## (111)-oriented Si slab with one Si-H bond per top atom, to which 0.9 HCl per nm² is then added, recoil ejection of H from the surface, outermost H coordinated to 1 Si of the surface, one run after a 3.593 eV kick straight out along the normal, lateral cell area 1.15 nm², 0 K
r²SCAN molecular dynamics results
restoring force F acting on the recoiling H atom at 2.18 fs: 2.92 eV/Å
restoring force F acting on the recoiling H atom at 5.1 fs: 2.31 eV/Å
restoring force F acting on the recoiling H atom at 9.62 fs: 0.71 eV/Å
restoring force F acting on the recoiling H atom at 15.06 fs: 0.32 eV/Å